Calculated properties

We ran DFT-r2SCAN on Ni$_2$Be (#139) and found that its calculated band gap is 0.00 eV.

When half-Heusler TiNiSi is calculated with DFT-HSE06, the calculated band gap is 1.03 eV.